- monoclinic Ca2GaSnN3 [P21/c]: r²SCAN density ρ 4.96 g/cm³, ΔE vs. competing phases 43 meV atom⁻¹, cohesive energy 4.25 eV/atom
- tetragonal Sn2(S2)(P2S6)2 [I4/mmm]: r2SCAN+rVV10 density ρ 2.07 g/cm³, ΔE vs. competing phases 252 meV atom⁻¹, cohesive energy 3.29 eV/atom